Computed values

1. monoclinic HfO2 (space group P21/c), Se-for-O substitution, at the O site with 3 Hf neighbors (average distance 2.08 Å), spin moment 0 μB in the +4 charge state and 1 μB in the +3 charge state, with the +4 charge state in a metastable structure: DFT-HSE06 (remark: it has rearranged away from the named sites; one charge is never the lowest (negative U); such values missed their lab check) FWHM at 0 K of the luminescence from electron capture by a centre of charge +4 0.54 eV
2. monoclinic ZrO2, H–H defect pair (H_i–H_i), charge -1, spin 1/2, about C1 symmetry, nucleus: Zr with 7 O at 2.08 to 2.26 Å, 3.24 Å from the atom with the most spin: DFT-HSE06 (remark: this charge is never the stable one) Voronoi spin population of the atom 0.133 electrons, local s-channel spin population (PAW-sphere projection) 0.008 electrons, p-orbital spin population in the atom's PAW sphere 0.001 electrons, d-orbital spin population in the atom's PAW sphere 0.092 electrons, f-projected spin magnetization within the atom's PAW sphere 0.001 electrons
3. single Ca atom on freestanding pristine graphene, in its adsorbed configuration: r²SCAN+rVV10 (remark: the spin state depends on the k-mesh) Hirshfeld-partitioned spin magnetization on Ca 0.89 μ_B, net spin magnetization 1.62 μ_B
4. β-phase Si3N4 (0001) surface with areal densities of 6.0 NH2/nm² and 6.0 NH/nm², band of the rock of CH3 bonded to C (the lower in wavenumber of 2 such; 2 modes per cell) at the reacting site after the step N-H* + Hf(MeCp)2Me(OMe) → N-Hf(MeCp)2(OMe)* + CH4, in-plane cell area of 1.5 nm²: r²SCAN+rVV10 (remark: the product may have lower forms) assigned motion's contribution to the vibrational band 65 %
5. O-vacancy defect near the interface of an amorphous Al2O3 film on amorphous InGa3Zn2O8, at a depth of 2.8 Å in amorphous InGa3Zn2O8 from interface 2, with 3 Ga and 1 Zn nearest neighbors: DFT-HSE06 (remark: one site in one model; a metastable level; the glass itself may hold the carrier; this method missed its lab check) +1/0 trap level above the valence band edge of amorphous InGa3Zn2O8 2.41 eV, trap level (+1/0) below EC of a-InGa3Zn2O8 0.45 eV, +1/0 trap level above the valence band edge of amorphous Al2O3 2.02 eV, trap level (+1/0) below EC of a-Al2O3 3.42 eV
6. Sr–W pair (neutral atoms, isolated), state: lowest found, ratio: interaction energy / unscreened nuclear repulsion energy: scalar-relativistic r²SCAN (remark: not checked against measurements; lacks spin-orbit coupling, which matters here) φ(r = 1.1 Å) 0.00391, φ(r = 1.2 Å) 0.00275, φ(r = 1.3 Å) 0.00195, φ(r = 1.4 Å) 0.00137, φ(r = 1.5 Å) 0.000943, φ(r = 1.6 Å) 0.000639
7. Be-doped polar orthorhombic ZrO2 (Pca2₁) with Be on 3.12% of cation sites and charge-compensating vacancies on 1.56% of O sites, (111) layer strained biaxially by 0%, random alloy modelled by a single Zr31BeO63 SQS, no domain walls, long axis as 1 and polarization direction as 3, fluorite taken as the nonpolar reference: DFT-PBEsol (remark: not checked against measurements; functionals disagree widely) effective piezoelectric coefficient d33,f of a clamped film along the film normal -0.65 pm/V
8. aqueous half-reaction [Cu(C10H12N2O8)]²⁻ + H2O + e⁻ ⇌ [Cu(C10H12N2O8)(H2O)]³⁻, ligand, in any protonation state: ethylenediaminetetraacetate: PBE0-D3(BJ)/SMD//B3LYP-D4 with no outer waters and a literature proton hydration energy (remark: the same calculation in ωB97M-V/SMD missed its lab check; the method's mean absolute error on like measurements is 0.38 V) E⁰ vs. standard hydrogen electrode -1.01 V
9. Au_n (n = 4) on O-precovered Ru(0001) (¼ ML O in hcp hollows, 2×2 periodicity), energetically preferred flat adsorption geometry: r²SCAN+rVV10 (remark: the slab's magnetism may be an artefact) minimum Au–Au distance within the cluster 2.77 Å, shortest interatomic distance to Ru in the surface 2.62 Å, total Bader charge of the cluster -0.60 e, net spin magnetisation of the cluster by Hirshfeld partitioning 0.0 μ_B, E_adh (vs. isolated cluster at its as-adsorbed geometry, positive if bound) 8.96 eV
10. Gd-doped polar orthorhombic Hf0.5Zr0.5O2 (Pca2₁) with Gd on 6.25% of cation sites and charge-compensating vacancies on 1.56% of O sites, (111) layer strained biaxially by +1%, random alloy modelled by a single Hf15Zr15Gd2O63 SQS, no domain walls, long axis as 1 and polarization direction as 3, fluorite taken as the nonpolar reference: r²SCAN+rVV10 (remark: not checked against measurements) 33 component of the piezoelectric stress tensor e -1.38 C/m2, 31 component of the piezoelectric stress tensor e -1.67 C/m2, 32 component of the piezoelectric stress tensor e -1.70 C/m2, 15 component of the piezoelectric stress tensor e -0.25 C/m2, 24 component of the piezoelectric stress tensor e 0.66 C/m2
11. gas-phase electron-impact dissociative ionization B(CO) + e⁻ → B⁺ + CO + 2e⁻: ωB97M-V//ωB97X-D3(BJ) (remark: not checked against measurements) 0 K thermochemical threshold energy 9.19 eV
12. D022 Al3Ti (space group I4/mmm): rev-vdW-DF2 enthalpy of formation at 298 K (harmonic approximation) -0.400 eV/atom